Q: What does HISS give for a substitutional tantalum impurity at the vanadium site (Ta_V) in W2VGeSi5 [#107] (1 out of 4)?
A: The density of states within about 0.4 eV of the Fermi level is 0.172 states/eV per atom.

Q: What does HSE give for a (1 1 1) slab of Rh-Pt compound RhPt3 [#221] (4.5-Å-thick slab) (remark: doubtful)?
A: The density of states within about 0.2 eV of the Fermi level is 1.224 states/eV per atom.

Q: What does GGA-PBEsol give for a substitutional hafnium impurity at the tungsten site (Hf_W) in lambda-WFe2 (with 25% hafnium) (remark: doubtful: the average over energy may be far from the value at the Fermi level itself, and can even change the other way)?
A: The density of states within about 0.4 eV of the Fermi level is 1.246 states/eV per atom and the spin polarisation near the Fermi level is 3.42 %.

Task: estimate the r²SCAN result for a (0 1 0) slab of Ta-Pd compound TaPd2 [#71] (9.6-Å-thick slab).
Answer: surface energy 2.6 J/m2